Calculations on Al₂Ti intermetallic (Cmmm) (Al-rich by 0.2 at.%, lattice parameter a smaller than b) with r2SCAN + dilute-defect thermodynamics (remark: this method missed its lab check on diffusion in compounds; uses lower magnetic states in which it wasn't relaxed) yield an effective activation energy for diffusion via Ti vacancies along the b axis at 300 °C (formation + migration) of 3.11 eV and an effective activation energy for diffusion along b via the Ti antisite-vacancy pair at 300 °C (formation + migration) of 6.38 eV.
With r2SCAN + dilute-defect thermodynamics, we obtain for TiSi₂ (titanium disilicide) (Cmcm) (off-stoichiometric, +0.2 at.% Si) (remark: this method missed its lab check on diffusion in compounds; a lower path may exist) an E_a,eff for V_Ti-mediated diffusion along [001] at 300 °C (formation + migration) of 4.30 eV, an effective diffusion activation energy parallel to c at 300 °C, divacancy mechanism, including formation and migration terms of 3.77 eV and an effective activation energy of Ti interstitial diffusion along the c axis at 300 °C (formation + migration) of 8.11 eV.